* Cs2RuI6 [Fm-3m]: HSE12s net magnetic moment μ 0.2 μB per atom
* ZrPdPtSiGe [C222], superlattice, 1/1 stacking: DFT-PBEsol formation energy from the elements -0.7 eV/atom
* MnFeCo2Si2 [Pmc21], superlattice, 1/1 stacking: PET-OMat-S (machine-learned potential) formation energy from the elements -0.4 eV/atom
* Hf4ZrTiN2 [Cmmm], 2 + 2 superlattice: HISS density of electronic states g(E) within roughly 0.4 eV on either side of the Fermi level 0.380 states/eV per atom
* VRuCoPt [Pmmm]: DFT-PBEsol V/N 13 A^3/atom
* MnPtNi6 [P4/mmm], superlattice, 1/1 stacking: DFT-r2SCAN density of electronic states g(E) within roughly 0.4 eV on either side of the Fermi level 0.932 states/eV per atom, spin polarization near E_F -61.05 %, maximum site-projected spin moment 3.691 μ_B
* NbVRe2B4 [Amm2]: PET-OMAD-S (machine-learned potential) V/N 10 A^3/atom
* Ti2GaC [R3m]: DFT-HSE06 computed band-gap energy 0.0 eV